{"compound": "C2H2 on the mixed hafnium/nitrogen-terminated HfN (100) surface", "method": "RPBE//rev-vdW-DF2", "remark": "the same calculation in rev-vdW-DF2 missed its lab check; the program warned about an electronic state", "adsorption energy (negative if bound) [eV]": -1.44, "formation energy (against CH4(g) and H2(g)) [eV]": 3.09}
{"compound": "antipolar orthorhombic (Pbca) HfO2 with Co on 9.38% of the cation sites and compensating vacancies on 4.69% of the O sites", "system": "stress-free, one quasi-random Hf29Co3O61 cell", "method": "r²SCAN+rVV10", "effective coordination number of Co": 5.1, "mean bond length of Co [Å]": 2.078, "effective coordination number of Hf": 6.6, "mean bond length of Hf [Å]": 2.124, "effective coordination number of O": 3.4, "mean bond length of O [Å]": 2.122}
{"compound": "Mo(110) with adsorbed MoOCl3", "method": "detailed balance with unit sticking on RPBE//rev-vdW-DF2", "remark": "the same calculation in rev-vdW-DF2 missed its lab check on binding energies; some starts fell apart, so it may be short-lived", "log10 of the desorption rate constant in s⁻¹ (200 °C)": -13.8, "log10 of the desorption rate constant in s⁻¹ (300 °C)": -8.1, "log10 of the desorption rate constant in s⁻¹ (400 °C)": -4.1}
{"compound": "monoclinic HfO2", "system": "C-Ti pair (CO–TiHf), in its lowest form at each charge", "method": "hybrid DFT (HSE06)", "remark": "its two charges lie on unlike sites or axes; not checked against measurements", "transition level above valence band (+2/-2) [eV]": 3.20, "pressure coefficient of the transition level's height above the valence band (+2/-2) [meV/GPa]": 7, "pressure coefficient of the transition level's depth below the conduction band (+2/-2) [meV/GPa]": -7}
{"compound": "amorphous Ga2O3", "system": "O atom (neighbours Ga at 1.78 Å (which has 4 O), Ga at 1.89 Å (4 O), Ga at 1.91 Å (4 O); 2.06 Å from the defect) at an O vacancy (charge +1; the missing O was bonded to 3 Ga; nearest metals Ga at 1.7 Å, Ga at 1.7 Å, Ga at 2.5 Å, Ga at 3.1 Å and Ga at 3.1 Å)", "method": "DFT (r2SCAN)", "remark": "not checked against measurements; a learned potential made the glass; this form is never the stable one in HSE06", "isotropic ¹⁷O hyperfine coupling [MHz]": -65.0, "principal ¹⁷O hyperfine value (smallest in size) [MHz]": -55.0, "principal ¹⁷O hyperfine value (middle in size) [MHz]": -55.2, "principal ¹⁷O hyperfine value (largest in size) [MHz]": -84.7}
{"compound": "amorphous SiO2 with an amorphous ZrO2 overlayer", "system": "Zr atom (bonded to 6 O at 1.97 to 2.38 Å; 2.8 Å into the amorphous ZrO2 from the interface) in a stack", "method": "HSE06 ΔSCF", "remark": "atoms' shifts narrowly missed their lab check; one small model of the interface", "core-level Zr 3d binding-energy shift (relative to the mean line inside the amorphous ZrO2) [eV]": 0.21}
{"compound": "reaction Ni(CH2CHCH2)(Cp)* → Ni(CH2CHCH)(Cp)* + H* on Al/Ni-terminated NiAl(110) precovered with 2.1 CH2CHCH2 per nm²", "system": "0.94 nm² cell", "method": "rev-vdW-DF2", "remark": "this method missed its lab check on clean surfaces' barriers", "activation barrier from the adsorbed reactant [eV]": 1.31, "energy of the transition state relative to the gas-phase reactant [eV]": 0.60, "energy of the transition state less that on the clean surface, both relative to the gas [eV]": 0.23}
{"compound": "gaseous Se(NH2)", "system": "name: amidoselenium", "method": "binary-encounter-Bethe (BEB) theory on Hartree-Fock orbitals with an ωB97M-V threshold", "remark": "not checked against measurements; its ionization threshold is unsure", "total electron-impact ionization cross section at 70 eV [Å²]": 6.86, "total electron-impact ionization cross section at 100 eV [Å²]": 6.47, "total electron-impact ionization cross section at 200 eV [Å²]": 4.92, "total electron-impact ionization cross section at 500 eV [Å²]": 2.80, "total electron-impact ionization cross section at 1000 eV [Å²]": 1.67}
{"compound": "interstitial H near the Al2O3/Al0.25Ga0.75N(0001) interface", "system": "4.6 Å into the Al0.25Ga0.75N from interface 1, the Ga face, (0001), of Al0.25Ga0.75N against Al2O3, bonded to 1 N at charge +1, bonded to 1 Al + 2 Ga at charge -1", "method": "hybrid DFT (HSE06)", "remark": "one site in one model; one charge is only metastable; the H stays a proton, with its electrons on the stack's own atoms; this method missed its lab check; includes rebonding", "vertical level above valence band of Al0.25Ga0.75N (charge 0 to +1) [eV]": 2.62, "relaxation energy after the vertical transition (charge 0 to +1) [eV]": 1.17, "mass-weighted displacement ΔQ between the charge states (+1/0) [amu^½ Å]": 3.3}
{"compound": "single interstitial Cu atom in a-CaMgSi2O6", "system": "charge 0, mean over cells", "method": "PBEsol on r²SCAN geometries", "remark": "not checked against measurements; a learned potential made the glass", "barrier to migrate 10 Å from its lowest site [eV]": 1.14}
{"compound": "a-InGaZnO4 at a low density of 5.53 g/cm³", "system": "H atom (neighbours In at 2.11 Å (which has 5 O); nearest O at 1.98 and 2.65 Å) at interstitial H (charge 0; as H on metal; nearest metals In at 2.1 Å, In at 2.7 Å, In at 2.8 Å, Zn at 3.0 Å and In at 3.4 Å)", "method": "LAK on r²SCAN geometries", "remark": "a learned potential made the glass; this form is never the stable one in HSE06", "net s spin on the atom (in its PAW sphere) [electrons]": 0.255}
{"compound": "aqueous Si-O scission with F⁻ as the etching species (Si(OH)3-OSiH3 cluster for SiO2)", "system": "1 further explicit water, etchant at 1 mol/L, associative path", "method": "r²SCAN-D4/SMD//B3LYP-D4", "remark": "this method missed its lab check; with so few waters the separated reactants lie too high, so the etchant seems too reactive", "Gibbs energy barrier at 25 °C (largest rise from the reactants or any minimum reached first) [kJ/mol]": 37.0, "log10 of the Eyring rate per bond in s⁻¹ (25 °C, 1 mol/L of etchant)": 6.3}
{"compound": "C15 Ir2Y", "system": "r2SCAN structure", "method": "HSE06 + Boltzmann transport with a constant mean free path", "remark": "not checked against measurements", "transverse orbital magnetoresistance Δρ/ρ (averaged over three axes, with field times mean free path at 100 T nm) [%]": 4.6, "transverse orbital magnetoresistance Δρ/ρ (averaged over three axes, with field times mean free path at 1000 T nm) [%]": 90, "longitudinal orbital magnetoresistance Δρ/ρ (averaged over three axes, with field times mean free path at 100 T nm) [%]": 1.2, "longitudinal orbital magnetoresistance Δρ/ρ (averaged over three axes, with field times mean free path at 1000 T nm) [%]": 18}
{"compound": "Al(N(CH3)2)2F* on Al-terminated RuAl(100)", "method": "rev-vdW-DF2", "Al-F bond length within the adsorbate [Å]": 1.83}
{"compound": "gaseous TiCl3(OMe2)", "system": "name: trichloro(dimethyl ether)titanium", "method": "ωB97M-V//ωB97X-D3(BJ)", "remark": "not checked against measurements", "adiabatic ionization energy [eV]": 7.45}
{"compound": "gaseous WOCl2", "system": "name: dichlorooxotungsten", "method": "ωB97M-V//ωB97X-D3(BJ)", "remark": "a ground state's spin is unsure", "change in the cation's energy on relaxing from the neutral's geometry [eV]": -0.30, "change in the anion's energy on relaxing from the neutral's geometry [eV]": -0.05}
{"compound": "3C-SiC", "space_group": "F-43m", "system": "Mo on Si's site, charge +2, no free-carrier scattering, 1e20 defects/cm³", "method": "PBEsol (partly with r²SCAN force constants) + T-matrix and Boltzmann transport", "remark": "the same calculation in r2SCAN missed its lab check on dopants that give free carriers; from a small supercell, whose images affect the defect strongly", "mean phonon-defect scattering rate from the mass change alone (2 THz) [ns⁻¹]": 0.55, "mean phonon-defect scattering rate from the mass change alone (3 THz) [ns⁻¹]": 4.1, "mean phonon-defect scattering rate from the mass change alone (4 THz) [ns⁻¹]": 25, "mean phonon-defect scattering rate from the mass change alone (6 THz) [ns⁻¹]": 290, "mean phonon-defect scattering rate from the mass change alone (8 THz) [ns⁻¹]": 82, "mean phonon-defect scattering rate from the mass change alone (12 THz) [ns⁻¹]": 58}
{"compound": "wurtzite GaN with Be on 12.5% of the cation sites and compensating vacancies on 4.17% of the N sites", "system": "stress-free, one quasi-random Ga42Be6N46 cell", "method": "r²SCAN+rVV10", "volume per cation site [Å³]": 22.06, "c/a ratio": 1.627, "mean internal parameter u": 0.3765}
{"compound": "gas-phase reaction Ru(tmm)(CO)2 + Si(OH)(CH3)(OSiH3)2 → RuH(OSi(CH3)(OSiH3)2)(tmm)(CO)2", "system": "second reactant: a molecular model of a silanol beside a methyl; surface modeled: a low-k organosilicate; tmm: trimethylenemethane", "method": "transition-state theory with Eckart tunneling on PBE0-D3(BJ)//ωB97X-D3(BJ)", "remark": "not checked against measurements; in ωB97M-V at 300 °C it's limited by the product's own Gibbs energy, so only an upper bound; the pair has a much lower bound form, so the molecule may stay on the site instead; a species has a lower, rearranged form; needs a change of spin, so may be far slower; a species is a high-lying triplet, not what would really form", "log10 of the rate constant in cm³ molecule⁻¹ s⁻¹ (100 °C, singlet path, high-pressure limit)": -35.5, "log10 of the rate constant in cm³ molecule⁻¹ s⁻¹ (200 °C, singlet path, high-pressure limit)": -31.2, "log10 of the rate constant in cm³ molecule⁻¹ s⁻¹ (300 °C, singlet path, high-pressure limit)": -28.4, "log10 of the rate constant in cm³ molecule⁻¹ s⁻¹ (400 °C, singlet path, high-pressure limit)": -26.3}
{"compound": "the gas-phase dissociative electron attachment e⁻ + ZnH(OMe) → ZnH⁻ + OCH3", "method": "B2GP-PLYP-D3(BJ)//ωB97X-D3(BJ)", "remark": "not checked against measurements", "thermochemical threshold energy at 0 K [eV]": 3.01}
{"compound": "ZB AsGa", "system": "Ru interstitial defect (Ru_i), charge +2", "method": "DFT (r2SCAN)", "remark": "such values missed their lab check, which had only other elements; one k-point can split like atoms by about 0.3 eV", "initial-state Ga 2p binding-energy shift from the perfect crystal (mean over 4 atoms 2.6 Å from the defect's centre) [eV]": 0.62, "initial-state Ga 2p binding-energy shift from the perfect crystal (mean over 5 atoms 4.7 Å from the defect's centre) [eV]": 0.48}
{"compound": "rhombohedral Sb2Te3", "space_group": "R-3m", "system": "Na interstitial defect (Na_i)", "method": "r²SCAN+rVV10", "Bader charge of the Na atom (defect charge +1) [e]": 0.82}
{"compound": "neutral Au atom interacting with a neutral Pb atom in vacuum", "system": "lowest electronic state found, relative to the separate atoms", "method": "scalar-relativistic CCSD(T)", "remark": "not checked against measurements; lacks spin-orbit coupling, which matters here", "interaction energy (2 Å apart) [eV]": 2.096, "interaction energy (2.2 Å apart) [eV]": -1.152, "interaction energy (2.4 Å apart) [eV]": -2.315}
{"compound": "clean TiN(100)", "system": "reaction Ru(dmbd)(CO)3 → Ru(CO)3* + dmbd* (Ru(dmbd)(CO)3 = tricarbonyl(2,3-dimethylbutadiene)ruthenium) at a full inhibitor layer of aniline (bound by aniline → C6H6N* + ½ H2; 4.5 per nm²), 1.78 nm² cell", "method": "optB88-vdW//r²SCAN+rVV10", "remark": "not checked against measurements; from a constrained structure, not a true saddle; the inhibitors move aside, over an unknown barrier", "transition-state energy (relative to the separated reactants) [eV]": 5.44, "shift of the transition-state energy by the inhibitor (inhibited less uninhibited surface, each at its best site) [eV]": 6.36}
{"compound": "boron interstitial in the subsurface region of tetragonal MoSi2(112) (Si-terminated)", "system": "1.2 B atoms/nm², most stable site up to 2.15 Å deep", "method": "rev-vdW-DF2", "largest displacement of a host atom [Å]": 0.69, "strain energy of the host lattice [eV]": 1.39}
{"compound": "anatase TiO2 supercell of 8 formula units with 2 Ti replaced by Al and 1 O vacancy", "system": "lowest arrangement found, (001) film at -2% biaxial strain, space group P1, the ideal anatase cell's axes a ≤ b", "method": "DFT (LDA)", "remark": "not checked against measurements; the anatase cell is partly reconstructed; functionals give different forms of the anatase cell; an anion lies between two sites, so this means little; includes local shifts around the defects", "mean polar displacement of Ti along a [Å]": 0.006, "mean polar displacement of Ti along b [Å]": 0.038, "mean polar displacement of Ti along c [Å]": 0.069, "ionic polarization from formal charges [μC/cm²]": 18.5}
{"compound": "oxidation of the Si-Si linkage in SiH(SiH3)2-SiH3 (a molecular model of silicon) in aqueous media with Cl2 as the oxidant", "system": "3 further explicit waters, etchant at 1 mol/L, one-step oxidation", "method": "ωB97M-V/SMD//B3LYP-D4", "remark": "this method missed its lab check", "electronic energy of the reactant complex relative to the separated reactants [kJ/mol]": -25.7, "electronic energy of the transition state relative to the separated reactants (Si-Cl forms, Si-O forms, Si-Si breaks, Cl-Cl breaks and H transfer) [kJ/mol]": 45.2, "electronic energy of the product complex relative to the separated reactants [kJ/mol]": -423.9}
{"compound": "clean AlN(10-10)", "system": "C atom (in C6H18HfN3; bonded to 3 H and N; C-N 1.48 Å; one of 5 alike) of the adsorbed product of the step Hf(NMe2)4 → Hf(NMe2)3* + NMe2*, coverage 1.08 per nm²", "method": "r²SCAN ΔSCF on r²SCAN+rVV10 geometries", "remark": "its lab check passed, but had no case like this; the product may have lower forms", "core-level C 1s binding energy (from the vacuum level of the adsorbate-free surface, calibrated to one measured line) [eV]": 290.85}
{"compound": "hydrogenated amorphous silicon carbide (SiC:H) with 42% H (modelled as Si40C44H60)", "system": "reaction Si-CH3 + NH3 → Si-NH2 + CH4 of one molecule with one Si-CH3 bond, at one 1.86 Å bond picked for a low product, with the attacked Si bonded to 4 C, and the leaving C to 3 H and 1 Si at angles of 107°, 113° and 114° to the bond", "method": "PBE0-D3(BJ) on r²SCAN+rVV10 geometries", "remark": "the same calculation in r2SCAN+rVV10 missed its lab check on reaction energies; the glass is a bond-switching model", "reaction energy (from the free gas and the empty glass, with the by-product removed to the gas, negative if favourable) [eV]": -0.75}
{"compound": "amorphous SiO2 (densified)", "system": "reaction Si-O + H2O → Si-OH + H-O of one molecule with one Si-O bond, at one 1.62 Å bond picked as typical, with the attacked Si bonded to 4 O, and the leaving O to 2 Si at an angle of 137° to the bond", "method": "transition-state theory on r²SCAN+rVV10", "remark": "not checked against measurements; the glass is a bond-switching model; other bonds change too; rough, as the saddle's unstable mode wasn't resolved; the attacked bond doesn't fully break; no tunnelling or back reaction", "log10 of the rate per bond in s⁻¹ (in equilibrium with the gas at 1 bar, 400 °C)": -7.6, "log10 of the rate per bond in s⁻¹ (in equilibrium with the gas at 1 bar, 900 °C)": -2.3}
{"compound": "neutral Tc atom interacting with a neutral Ag atom in vacuum", "system": "lowest electronic state found, relative to the separate atoms", "method": "scalar-relativistic MP2", "remark": "not checked against measurements", "interaction energy (1 Å apart) [eV]": 205.4, "interaction energy (1.1 Å apart) [eV]": 129.3, "interaction energy (1.2 Å apart) [eV]": 82.72, "interaction energy (1.3 Å apart) [eV]": 53.47, "interaction energy (1.5 Å apart) [eV]": 22.55, "interaction energy (1.8 Å apart) [eV]": 5.973}
{"compound": "cubic AsB", "space_group": "F-43m", "system": "Se at the As position (SeAs), in the growth that favours it most, with chemical potentials relative to the elements of -0.24 eV for Se and 0 eV for As", "method": "r²SCAN with HSE06 band edges", "remark": "not checked against measurements", "formation energy with Fermi level at valence band top (charge +1) [eV]": 0.70, "formation energy with Fermi level in mid gap [eV]": 1.61}